Computed values

| Compound | Symmetry | Case | Functional | Remark | Calculated E$_g$ [eV] | measured |
|---|---|---|---|---|---|---|
| YAlCO | R$\bar{3}$m | - | hybrid DFT (HSE06) | - | 1.27 | - |
| NbPt$_2$ | Immm | +0.8% biaxial strain in the (001) plane | WC | - | 0.00 | - |
| HfSiO$_4$ | I4$_1$/amd | -2% uniaxial strain along [110] | RS-DDH+SOC | - | 8.16 | unstrained HfSiO4 (amorphous): band gap = 6.0 eV |
| Hf$_2$NbV$_5$S$_{12}$ | P1 | +3.6% biaxial strain in the (001) plane | DFT (r2SCAN) | - | 0.72 | - |
| ZrNbSi | Ima2 | - | DFT (r2SCAN) | - | 0.00 | - |
| MoAs | P6$_3$/mmc | - | HISS | - | 0.00 | - |
| Ga$_2$PN | P4/mmm | - | optB88-vdW | - | 0.00 | - |
| V$_3$Ge$_2$Sn | Imm2 | - | hybrid DFT (HSE06) | doubtful | 0.00 | - |
| Li$_3$Au$_3$H$_4$F$_2$ | Cm | - | DFT (LDA) | - | 0.83 | - |
| Sn2ZnSSe2 | P3m1 | - | DFT (r2SCAN) | - | 0.15 | - |
| Mg$_2$Zn$_4$Se$_4$STe | P1 | - | DD-r2SCANH | - | 3.37 | - |
| double perovskite LiLa$_2$NbO$_6$ | - | -1% biaxial strain in the (001) plane | HISS | - | 5.91 | - |